Simulation summary

According to DFT-r2SCAN, the (103) face of intermetallic FeCo2Al3 (P4/mmm, No. 123) (FeCo2Al3-terminated, with FeCo2Al3 beneath) has a sphere-integrated magnetic moment of the topmost cobalt atoms of 1.13 μ_B and a sphere-integrated magnetic moment of the topmost iron atoms of 2.64 μ_B.

According to r2SCAN+U, the (010) face of CoMn(PO4)2 (P21/m, No. 11) (terminated by 2 O, with CoMnP2O4 beneath) has a sphere-integrated magnetic moment of the topmost cobalt atoms of 2.94 μ_B and a sphere-integrated magnetic moment of the topmost manganese atoms of 3.26 μ_B.

At the DFT-r2SCAN level, the (110) face of strontium titanium vanadium oxide SrTiVO5 (C2/c, No. 15) (O-terminated, with SrV beneath) shows a sphere-integrated magnetic moment of the topmost vanadium atoms of 0.05 μ_B.

According to r2SCAN+U, the (131) face of magnesium nickel oxide Mg5NiO6 (C2/m, No. 12) (Mg5NiO6-terminated, with Mg5NiO6 beneath) has a sphere-integrated magnetic moment of the topmost nickel atoms of 1.67 μ_B.

At the r2SCAN+U level, the (010) face of Co3(BO3)2 (cobalt orthoborate) (Pnnm, No. 58) (O-terminated, with a half layer of B, 2 O and 3 Co beneath) shows a sphere-integrated magnetic moment of the topmost cobalt atoms of 2.45 μ_B.

At the r2SCAN+rVV10 level, the (10-14) surface of CsEuS2 (R-3m) (ending in S over CsEu) shows a sphere-integrated magnetic moment of the topmost europium atoms of 6.34 μ_B.

According to r2SCAN+U, the (100) face of SrMo2O2(P2O7)2 (P21/c, No. 14) (O-terminated, with a half layer of O, O, Mo and P beneath) has a sphere-integrated magnetic moment of the topmost molybdenum atoms of 0.42 μ_B.

According to DFT-r2SCAN, the (101) face of strontium indium germanide Sr5InGe2 (I4/mcm, No. 140) (terminated by a half layer of In, with Sr beneath) has a sphere-integrated magnetic moment of the topmost indium atoms of 0.62 μ_B.

According to DFT-r2SCAN, the (103) face of calcium iron silicide CaFe2Si2 (I4/mmm, No. 139) (Fe-terminated, with Si beneath) has a sphere-integrated magnetic moment of the topmost iron atoms of 2.57 μ_B.

According to r2SCAN+U, the (11-20) surface of Na2UF6 (P-3) (ending in half a plane of F over half a plane of F and F) has a sphere-integrated magnetic moment of the topmost uranium atoms of 1.64 μ_B.

According to DFT-r2SCAN, the (101) face of intermetallic VAuGa (P4/nmm, No. 129) (Au-terminated, with V beneath) has a sphere-integrated magnetic moment of the topmost vanadium atoms of 2.07 μ_B.

At the r2SCAN+rVV10 level, the (110) surface of C8H10Cl2MnN4O2 (C2/c) (ending in Cl over half a plane of H and H) shows a sphere-integrated magnetic moment of the topmost manganese atoms of 4.22 μ_B.

According to r2SCAN+U, the (100) face of CsMnHP3O10 (C2, No. 5) (terminated by a half layer of O, with P, O, a half layer of O and O beneath) has a sphere-integrated magnetic moment of the topmost manganese atoms of 3.32 μ_B.

According to r2SCAN+rVV10, the (101) face of Cs2CrCl4 (cesium tetrachlorochromate(II)) (I4/mmm, No. 139) (terminated by a half layer of Cl, with Cs beneath) has a sphere-integrated magnetic moment of the topmost chromium atoms of 3.42 μ_B.

According to r2SCAN+rVV10, the (110) surface of Cr4GeTe8 (F-43m) (ending in Te (out of CrTe2) over CrTe (out of CrTe2) and Cr2GeTe4) has a sphere-integrated magnetic moment of the topmost chromium atoms of 3.22 μ_B.

At the DFT-r2SCAN level, the (010) face of intermetallic Ni3Pt (Pmmm, No. 47) (terminated by a half layer of Ni, with NiPt beneath) shows a sphere-integrated magnetic moment of the topmost nickel atoms of 1.03 μ_B and a sphere-integrated magnetic moment of the topmost platinum atoms of 0.31 μ_B.